The (111) surface of C10H8CoN6O4S2 (P-1) (ending in H (out of CHN) over H and C, from the bulk band edges) was studied in HSE06, where its electron affinity equals 3.97 eV. Within HSE06, the point defect V_Zn in tetragonal CdGe2P4Zn (#82) (remark: further charges may be stable) is found to have a transition level above valence band (+2/+1) of 0.37 eV, a transition level below conduction band (+2/+1) of 1.47 eV, a transition level above valence band (+1/0) of 0.44 eV, a transition level below conduction band (+1/0) of 1.41 eV, a transition level above valence band (0/-2) of 0.53 eV and a transition level below conduction band (0/-2) of 1.32 eV. monoclinic C2N3Sc8(20-1) (#12) (Sc4C2N termination above Sc4N2 and, on the other side, Sc4N2 termination above Sc4C2N) was studied in r2SCAN, where its mean surface energy equals 1.29 J/m² and its mean tensile surface stress averaged over directions equals 2.1 N/m. Al on Ge's site next to a vacancy of O in alpha-quartz GeO2 (P3121) was studied in HSE06 (remark: a lower state of Al_Ge–v_O(+2) may be missing), where its net spin moment (charge +2) equals 1 μB. monoclinic C13H14Cl2N2Pb(10-1) (#11) (Pb termination above 2 H) was studied in r2SCAN+rVV10, where its surface energy equals 0.19 J/m2. The point defect C_N in antiperovskite BiMg3N was studied in r2SCAN with HSE06 band edges, where its unpaired electrons (charge 0) equals 1 and its unpaired electrons (charge -1) equals 0.00. monoclinic Al2Ba3Se6(11-1) (#15) (Se termination above Ba, from the bulk band edges) was studied in HSE06, where its ionization energy equals 5.38 eV. Within r2SCAN, rhombohedral Ba2LaO6Ru(11-20) (#148) (half a plane of O termination above O) is found to have a surface energy of 0.97 J/m2.